## LiSbSe2 (Cmme)
HSEsol results
remark: doubtful: it includes the strain energy of another functional's geometry
energy relative to the I41/amd order: 29.18 meV/atom